1. Rb2NaHgF6 (Fm-3m, No. 225): HSE average volume per atom 17.4 Å^3/atom
2. ordered Mg0.5Zn0.5O (P-4m2, No. 115): PET-OMat-S (machine-learned potential) average volume per atom 12.3 Å^3/atom
3. Ru2CuAl3 (Cmmm, No. 65): r²SCAN average volume per atom 13.1 Å^3/atom
4. Zr4AuGaN2 (P-6m2): HSE average volume per atom 16.2 Å^3/atom